r²SCAN+rVV10 run on bare Ru(0001), surface Ru atom (bonded to H and 9 Ru; level with the adsorbate-free surface's top heavy atom) beside intact adsorbed Ti(OiPr)4, coverage 0.63 per nm² finished: bond distance R(Ru–H) = 2.05 angstrom, shortest Ru–Ru bond length = 2.55 angstrom, longest Ru–Ru bond length = 2.75 angstrom